According to HSE06 hybrid DFT, the complex formed by interstitial F and a B substitutional on Si in zinc-blende Si₀.₅Ge₀.₅ [F-43m] (an ordered alloy, charge -1, spin 1/2, about C3v symmetry, nucleus: Ge with 1 F at 2.20 Å and 3 Si at 2.36 Å, with the most spin) (remark: this charge is never the stable one; probably depends on the cell's size; the isotropic part lacks core polarization) has an isotropic ⁷³Ge hyperfine constant of -55.8 MHz and a b(⁷³Ge) (hyperfine tensor with A∥ = a + 2b) of -15.7 MHz.
According to r²SCAN on HSE06 geometries, a Bi-vacancy complex in diamond-cubic Ge [Fd-3m] (at the measured lattice, charge -2, spin 1/2, about Cs symmetry, nucleus: Ge with 3 Ge at 2.44 to 2.45 Å and 1 Bi at 2.73 Å, 4.62 Å from the atom with the most spin, mean of 2 alike) (remark: probably depends on the cell's size; sensitive to the k-mesh; the isotropic part lacks core polarization) has an isotropic ⁷³Ge hyperfine constant of -3.36 MHz and a b(⁷³Ge) (hyperfine tensor with A∥ = a + 2b) of -1.39 MHz.